Simulation summary

formula; case; method; remark; electron affinity [eV]
Bi₂Te₂Se; free-standing 2D crystal, +1% biaxial strain in its plane; GGA-PBEsol; -; 4.75
GeSb₂STe₃; free-standing 2D crystal; HSE; doubtful; 3.99